[r²SCAN] KBS2 (space group R-3c), Cs substituting for K, 1 in 6: substitution energy = 0.03 eV
[MACE-MPA-0 (machine-learned potential)] monoclinic SiGe (space group #5), arsenic-on-germanium substitution (site 2 of 3), substituted fraction x = 1/15: substitution energy = 0.06 eV
[rev-vdW-DF2] triclinic MgGa2Se2Te2 (space group #1), copper-on-magnesium substitution, substituted fraction x = 1/5 (remark: doubtful: it includes the strain energy of another functional's geometry): substitution energy = 2.18 eV
[vdW-DF2] rhombohedral MgCN2 (space group #166), arsenic-on-nitrogen substitution, substituted fraction x = 1/32 (remark: doubtful: it includes the strain energy of another functional's geometry): substitution energy = 4.55 eV
[BEEF-vdW] Li2BaMg2Si2 (space group R-3m), Cd substituting for Li, 1 in 14 (remark: doubtful: it includes the strain energy of another functional's geometry): substitution energy = 0.53 eV
[PET-OMat-S+D3(BJ) (machine-learned potential)] 3R-GaSe, indium-on-gallium substitution (site 2 of 2), substituted fraction x = 1/14: substitution energy = 0.23 eV
[r2SCAN+SOC] cubic Nb3Te (space group #223), iodine-on-tellurium substitution, substituted fraction x = 1/8: substitution energy = 2.20 eV
[HSE06] trigonal TiVInC (space group #164), tin-on-indium substitution, substituted fraction x = 1/8: substitution energy = -0.05 eV
[rVV10] PdNb2S4Se2 (space group C2/m), Au substituting for Pd, 1 in 5: substitution energy = 1.00 eV
[MACE-MPA-0 (machine-learned potential)] tetragonal MnFeCo2Ni4 (space group #123), iridium-on-cobalt substitution (next to 4 Mn and 8 Ni), substituted fraction x = 1/8: substitution energy = -0.30 eV
[BEEF-vdW] Y2Co3ZnGe4 (space group C222), Lu substituting for Y, 1 in 6 (remark: doubtful: it includes the strain energy of another functional's geometry): substitution energy = 0.41 eV
[r²SCAN] rocksalt CdSe, tin-on-selenium substitution, substituted fraction x = 1/16 (remark: doubtful: it includes the strain energy of another functional's geometry): substitution energy = 3.26 eV
[TM] Sr4BiTe3 (space group Pm-3m), S substituting for Te, 1 in 12 (remark: doubtful: it includes the strain energy of another functional's geometry): substitution energy = -0.53 eV
[GAM] C15 NbCr2 (space group Fd-3m), Pb substituting for Nb, 1 in 8: substitution energy = 1.94 eV
[PET-OMAD-S (machine-learned potential)] hexagonal Sc3GaO (space group #194), indium-on-gallium substitution, substituted fraction x = 1/6: substitution energy = 0.14 eV
[GGA-PBEsol] orthorhombic CuSbS (space group #62), bismuth-on-antimony substitution, substituted fraction x = 1/8: substitution energy = 0.13 eV
[r²SCAN] beta-MgMoO4, manganese-on-molybdenum substitution (site 2 of 2), substituted fraction x = 1/4 (remark: doubtful): substitution energy = 3.68 eV
[HSE06] cubic Ba2ZrTiO6 (space group #225), vanadium-on-titanium substitution, substituted fraction x = 1/4 (remark: doubtful: it includes the strain energy of another functional's geometry): substitution energy = 2.14 eV
[r²SCAN] Ni4GeSi (space group P4mm), Pt substituting for Ni (12-fold site), 1 in 16: substitution energy = 0.25 eV
[r²SCAN] rhombohedral Sc2TeSe (space group #160), iodine-on-tellurium substitution, substituted fraction x = 1/7: substitution energy = 1.12 eV
[PET-OMAD-S (machine-learned potential)] tetragonal MgAgSb (space group #120), tellurium-on-antimony substitution, substituted fraction x = 1/8: substitution energy = -0.21 eV
[r2SCAN+D3(BJ)] YInO3 (space group P63cm), La substituting for Y (site 2 of 2), 1 in 6: substitution energy = 0.52 eV
[r²SCAN] monoclinic Ag2CdSiS2Se2 (space group #5), zinc-on-silver substitution, substituted fraction x = 1/8: substitution energy = 0.31 eV
[LDA] tetragonal InGaPSb (space group #115), silicon-on-antimony substitution (next to 4 Ga), substituted fraction x = 1/8 (remark: doubtful: it includes the strain energy of another functional's geometry): substitution energy = 0.58 eV